First-principles data

crystal; symmetry; method; result
CrO3V; P1, No. 1; r2SCAN+U; "hole effective mass along a direction 21° from [1−10] 4.9 m_e; hole band mass in a direction inclined at 22° to [100] 9.3 m_e"
K4Pu3Se8Th; R-3m, No. 166; r2SCAN+rVV10; "Bader partial charge averaged over K sites 0.80 e; Bader partial charge averaged over Th sites 2.23 e; Bader partial charge averaged over Pu sites 1.65 e; Bader partial charge averaged over Se sites -1.30 e"